{"formula": "Ta diffusion in bulk fcc Ir", "xc": "RPBE", "remark": "the same calculation in r2SCAN missed its lab check", "energy of substitutional Ta above the most favourable Ta configuration there [eV]": 0.00, "excess energy of the Ta_Ir–V_Ir defect complex over the most favorable Ta state there [eV]": 1.46}